DFT results

[CCSD(T)//ωB97X-D3(BJ)] electron-induced dipolar dissociation (DD) of an isolated CdBr molecule into Cd⁺ and Br⁻ (remark: not checked against measurements): thermochemical reaction threshold ΔE(0 K) = 7.07 eV
[r2SCAN meta-GGA] amorphous In-Zn oxide (In:Zn = 1:3), O atom (bonded to 1 In and 2 Zn; to 1 In and 3 Zn without the defect; 3.06 Å from the defect) at an O vacancy holding two H (charge +2; as one H on metal and a hydroxyl; the missing O was bonded to 3 In and 1 Zn; nearest metals Zn at 2.1 Å, In at 2.1 Å, In at 2.2 Å, In at 2.7 Å and Zn at 2.8 Å) (remark: such values missed their lab check; a learned potential made the glass): C_Q(¹⁷O) = 4.56 MHz, quadrupolar asymmetry parameter ηQ = 0.31
[ωB97M-V//ωB97X-D3(BJ)] gaseous BMe2(AsH3), name: (arsine)dimethylboron (remark: not checked against measurements; the neutral has a lower form): first vertical ionization energy = 5.73 eV, adiabatic ionization energy = 5.26 eV, adiabatic electron affinity (rearranged anion) = 3.53 eV
[LAK on r2SCAN geometries] F-43m SiGe containing 3.7×10²⁰ cm⁻³ of Sb_Si defects (1.56% of Si sites), ordered alloy, periodically repeated neutral dopants, lattice constants fixed at the undoped r2SCAN values, no SOC (remark: the same calculation in HSE06 missed its lab check): Drude effective mass of the dopant-free host with as many conduction electrons, modelled with rigid bands = 0.338 m_e, ħω_p (unscreened, undoped host in the RBA, equal electron density) = 1.22 eV
[PBEsol ΔSCF on r2SCAN geometries] monoclinic HfO2 [P21/c], interstitial O next to interstitial O, charge +2, atom: Hf with 8 O at 2.05 to 2.29 Å, 2.3 Å from the defect (remark: such values missed their lab check, which had only other elements; the frozen core may make Hf's shifts 10 to 20% too large): EB(Hf 4f) − EB(Hf 4f, perfect crystal) = 0.67 eV
[r2SCAN-D4//ωB97X-D3(BJ)] the gas-phase ion-pair formation e⁻ + NbF2Cl2 → NbF2Cl⁺ + Cl⁻ + e⁻ (remark: not checked against measurements): thermochemical reaction threshold ΔE(0 K) = 8.84 eV
[r2SCAN+rVV10] initially bare monoclinic ZrO2(-111), after adsorbing 1.5 HF per nm², 1.33 nm² cell: valence band maximum of the slab relative to vacuum = -6.62 eV, absolute conduction band edge energy of the slab (vacuum scale) = -2.52 eV
[HSE06 on r2SCAN geometries] non-crystalline InGaZnO4 formed by cooling at 270 kelvin per picosecond, In atom (bonded to 5 O; to 6 O without the defect; 2.12 Å from the defect) at an O vacancy (charge +2; the missing O was bonded to 1 In, 1 Ga and 1 Zn; nearest metals Zn at 1.7 Å, In at 2.1 Å, Ga at 2.9 Å, Zn at 3.2 Å and Zn at 3.5 Å) (remark: such values missed their lab check, which had only other elements; a learned potential made the glass; includes a lasting rearrangement of the glass): QCC C_Q for In-115 = 181 MHz
[r2SCAN-D4//ωB97X-D3(BJ)] the gas-phase dissociation MoOFCl → MoOF + Cl (remark: not checked against measurements): bond dissociation energy at 0 K = 4.40 eV
[r2SCAN ΔSCF on r2SCAN+rVV10 geometries] amorphous Al2O3 surface at a coverage of 7.2 F atoms per nm², surface Al atom (bonded to F and 3 O, and to C of the adsorbate; 1.4 Å below the adsorbate-free surface's top heavy atom) beside intact adsorbed AlEt3, at a coverage of 0.90/nm² (remark: its lab check passed, but had no case like this; one small patch, and a learned potential made the glass; the surface is metastable, as it has a lower form; partly dissociated, with a bond stretched by over 18%; its calibration, in a metal, may not carry over; a bond of the surface opens): Al 2p3/2 binding energy (referenced to the vacuum level of the adsorbate-free surface, calibrated to one measured line) = 80.87 eV
[r2SCAN meta-GGA] InGaZnO4 (space group R3m) doped with 1.4×10²¹ cm⁻³ Al on 11.1% of the In sites, Ga/Zn layer-ordered crystal, periodic neutral dopants, pristine r2SCAN cell, no SOC (remark: not checked against measurements): number of free charge carriers in the host bands per impurity atom = 0.00
[r2SCAN+rVV10 with PBEsol's Born charges and ε∞] perovskite-phase BaTiO3 with 2 gallium substituted for titanium and 1 oxygen vacancy for every 8 formula units, lowest arrangement found, stress-free, space group P4mm, pseudocubic axes a ≤ b ≤ c, single domain at 0 K and fixed strain (remark: this method missed its lab check; the cell is polar, so this may be a frozen ferroelectric's response): relative permittivity εr in the b direction from the D–E chord between ±1 MV/cm = 116, field-induced polarization along b at 1 MV/cm = 10.23 μC/cm², charged energy density for a b-axis field of 1 MV/cm = 3.29 J/cm³